DFT results

According to r²SCAN, AuScZn in Immm has a gold electric field gradient (Vzz) of 41.6 ×10²¹ V/m² and a quadrupole asymmetry parameter for gold of 0.07.

At the r²SCAN level, LiPdAu2O4 in C2/m shows a gold electric field gradient (Vzz) of -25.3 ×10²¹ V/m² and a quadrupole asymmetry parameter for gold of 0.20.

According to r²SCAN, SrPt2Al9 in I41/amd has a platinum electric field gradient (Vzz) of 9.14 ×10²¹ V/m² and a quadrupole asymmetry parameter for platinum of 0.62.

According to r²SCAN, AuCuPdTi in I-4m2 has a gold electric field gradient (Vzz) of -12.4 ×10²¹ V/m², a quadrupole asymmetry parameter for gold of 0.00, a magnitude of CQ(Au) of 164 MHz and a highest NQR transition frequency for Au of 82.1 MHz.

At the r²SCAN level, AgAuSn6 in R-3 shows a gold electric field gradient (Vzz) of 14.3 ×10²¹ V/m², a quadrupole asymmetry parameter for gold of 0.01, a magnitude of CQ(Au) of 190 MHz and a highest NQR transition frequency for Au of 94.8 MHz.

According to r²SCAN, Fe2Pt2Rh3 in Cmmm has a platinum electric field gradient (Vzz) of 6.46 ×10²¹ V/m² and a quadrupole asymmetry parameter for platinum of 0.99.

At the r²SCAN level, BaGa4Pt2 in Immm shows a platinum electric field gradient (Vzz) of 11.5 ×10²¹ V/m² and a quadrupole asymmetry parameter for platinum of 0.73.

At the r²SCAN level, BaIrSi2 in R-3m shows an iridium electric field gradient (Vzz) of 25.0 ×10²¹ V/m² and a quadrupole asymmetry parameter for iridium of 0.00.

At the r²SCAN level, Y4AuInO in Cmcm shows a gold electric field gradient (Vzz) of 47.5 ×10²¹ V/m², a quadrupole asymmetry parameter for gold of 0.05, a magnitude of CQ(Au) of 629 MHz and a highest NQR transition frequency for Au of 314 MHz.

At the r²SCAN level, Ag3IrO4 in P4122 shows an iridium electric field gradient (Vzz) of 10.6 ×10²¹ V/m², a quadrupole asymmetry parameter for iridium of 0.82, a magnitude of CQ(Ir) of 209 MHz and a highest NQR transition frequency for Ir of 116 MHz.

At the r²SCAN level, Li4Pt in I4/m shows a platinum electric field gradient (Vzz) of 2.64 ×10²¹ V/m² and a quadrupole asymmetry parameter for platinum of 0.00.

At the r²SCAN level, AlBa8Sn2 in C2/m shows an aluminum electric field gradient (Vzz) of 0.67 ×10²¹ V/m², a quadrupole asymmetry parameter for aluminum of 0.27, a magnitude of CQ(Al) of 2.38 MHz, a highest NQR transition frequency for Al of 0.704 MHz, a tin electric field gradient (Vzz) of -4.52 ×10²¹ V/m² and a quadrupole asymmetry parameter for tin of 0.68.

According to r²SCAN, Ca3Au2Zn4 in C2/m has a gold electric field gradient (Vzz) of 25.7 ×10²¹ V/m², a quadrupole asymmetry parameter for gold of 0.04, a magnitude of CQ(Au) of 340 MHz and a highest NQR transition frequency for Au of 170 MHz.

At the r²SCAN level, PdPtCu4 in Cmcm shows a platinum electric field gradient (Vzz) of 4.53 ×10²¹ V/m² and a quadrupole asymmetry parameter for platinum of 0.17.

At the r²SCAN level, Ge2Mg7Pt in P3m1 shows a platinum electric field gradient (Vzz) of -21.3 ×10²¹ V/m² and a quadrupole asymmetry parameter for platinum of 0.00.

According to r²SCAN, Ge2Ni2PdPt in P4mm has a platinum electric field gradient (Vzz) of -13.0 ×10²¹ V/m² and a quadrupole asymmetry parameter for platinum of 0.00.